Cl on O's site in amorphous InGaZnO4 of low density (5.53 g/cm³), at an O site originally bonded to Ga at 1.85 Å, Zn at 1.93 Å, In at 2.14 Å | DD-PBE0 (remark: a learned potential made the glass; not checked against measurements; one site in one model; the ion has left its site, so it's more like an interstitial near a neutral vacancy; includes a lasting rearrangement of the glass) | transition level below conduction band (+1/-1): 0.19 eV